We ran PBEsol ΔSCF on r²SCAN+rVV10 geometries on an O atom (in Cl3GeH2HfO3; bonded to Ge and Hf) of the adsorbed product of the step Ge-O-H* + HfCl4 → Ge-O-HfCl3* + HCl (earlier: GeCl4 binds at O-H and loses Cl as HCl, then H2O replaces the grafted group's Cl with OH, releasing HCl (three times)) on α-cristobalite SiO2(101) surface with 4.9 single silanol groups per nm² (coverage 0.61 per nm²) (remark: its lab check passed, but had no case like this; the product may have lower forms) and found that its core-level O 1s binding energy (from the vacuum level of the adsorbate-free surface, calibrated to one measured line) is 537.05 eV and its core-level O 1s binding-energy shift (relative to the substrate's own line) is -0.89 eV.